According to DFT (r2SCAN), RbZn4As3 (P4/mmm) has a bulk modulus of 38 GPa.
At the DFT (r2SCAN) level, EuIr6B4 (P6/mmm) shows a bulk modulus of 240 GPa.
At the DFT (r2SCAN) level, Gd4Cd2As5 (P-3m1) shows a bulk modulus of 74 GPa.
According to DFT (PBE), D019 ZrNi3 (P63/mmc) has a bulk modulus of 173 GPa.
At the DFT (r2SCAN) level, KLiPt (P63/mmc) shows a bulk modulus of 25 GPa.
According to DFT (r2SCAN), Pd3In (Pm-3m) has a bulk modulus of 161 GPa.
According to DFT (r2SCAN), Na2CN2 (C2/m) has a bulk modulus of 47 GPa.
At the DFT (r2SCAN) level, monoclinic V6C5 (C2/m) shows a bulk modulus of 248 GPa.
According to DFT (r2SCAN), Lu3ZnN (Pm-3m) has a bulk modulus of 100 GPa.
According to r2SCAN+rVV10, ordered K0.4Na2.6Bi (Immm) has a bulk modulus of 21 GPa.
At the DFT (r2SCAN) level, TiMnSi (P-62m) shows a bulk modulus of 124 GPa.
According to DFT (r2SCAN), GdRh2Al3 (P6/mmm) has a bulk modulus of 135 GPa.
At the DFT (PBE) level, Nb4ReRu3 (Im-3m) shows a bulk modulus of 243 GPa.
At the DFT (r2SCAN) level, ScPt4Ga (P4/mmm) shows a bulk modulus of 212 GPa.
At the r2SCAN+rVV10 level, Y2ZnO2Cl4 (P-4m2) shows a bulk modulus of 36 GPa.
At the DFT (PBE) level, GdRhPdSn (F-43m) shows a bulk modulus of 116 GPa.
According to DFT (r2SCAN), orthorhombic Ti3Sn has a bulk modulus of 125 GPa.
At the DFT (r2SCAN) level, SrYbSb (I4/mmm) shows a bulk modulus of 36 GPa.
According to r2SCAN+rVV10, CsCaP3O9 (Pnma) has a bulk modulus of 35 GPa.
According to DFT (PBE), V3Cr2C4 (Cmcm) has a bulk modulus of 283 GPa.
At the DFT (r2SCAN) level, NpMn2 (Fd-3m) shows a bulk modulus of 67 GPa.
According to r2SCAN+rVV10, KNaSe (Pnma) has a bulk modulus of 25 GPa.
According to DFT (PBE), HfFe4Si2 (P42/mnm) has a bulk modulus of 179 GPa.
At the r2SCAN+rVV10 level, Rb3Te2S (P-62m) shows a bulk modulus of 16 GPa.
At the DFT (PBE) level, CrFe (P4/mmm) shows a bulk modulus of 233 GPa.
At the r2SCAN+rVV10 level, TiPO3F3 (P-1) (spin polarisation off) shows a bulk modulus of 35 GPa.
According to DFT (PBE), Tm2WOs3 (P63/mmc) (spin polarisation off) has a bulk modulus of 208 GPa.
According to DFT (r2SCAN), BaIr2SnGe (P4/nmm) has a bulk modulus of 68 GPa.
According to DFT (r2SCAN), Gd2Zn6Ge3 (P-62m) has a bulk modulus of 87 GPa.
At the DFT (PBE) level, Ni3ZnB2 (C2/m) shows a bulk modulus of 196 GPa.
According to DFT (r2SCAN), Zr2TiO3 (P-62m) has a bulk modulus of 220 GPa.
According to DFT (r2SCAN), CaLuRh2In2 (P21/m) has a bulk modulus of 92 GPa.